Computed values

Calculations on Zn substituting for Li in Li2CrF6 in P42/mnm (1 in 8) with PBE0 (remark: doubtful) yield a calculated largest energy gap near the Fermi level of 2.353 eV.